DFT results

Calculations on In₂FeTe₄ (space group #8) with r2SCAN+rVV10 yield a bulk modulus of 30 GPa.
Calculations on NbZrO₄ (space group #113) with DFT (r2SCAN) yield a bulk modulus of 230 GPa.
With r2SCAN+rVV10, we obtain for SnPbSe₂ (space group #166) a bulk modulus of 55 GPa.
Calculations on NaRuO₆H₆ (space group #148) with r2SCAN+rVV10 yield a bulk modulus of 51 GPa.
With DFT (r2SCAN), we obtain for Mn₂Ca₂LiP₃ (space group #194) a bulk modulus of 58 GPa.
Calculations on Ni₂Mg₄GeO₈ (space group #139) with r2SCAN+U yield a bulk modulus of 163 GPa.
With DFT (r2SCAN), we obtain for In₂Ru₃La₅ (space group #199) a bulk modulus of 64 GPa.
With DFT (r2SCAN), we obtain for InFe₃O₆ (space group #7) a bulk modulus of 194 GPa.
With DFT (r2SCAN), we obtain for Ni₃Ti (space group #166) a bulk modulus of 214 GPa.
With DFT (r2SCAN), we obtain for titanium(II) fluoride (TiF₂) (space group #136) a bulk modulus of 99 GPa.
Calculations on Cu₈Ca₃O₁₁ (space group #10) with r2SCAN+U yield a bulk modulus of 114 GPa.
Calculations on Co2NiCuBe3 (space group I4mm) with DFT (r2SCAN) yield a bulk modulus of 175 GPa.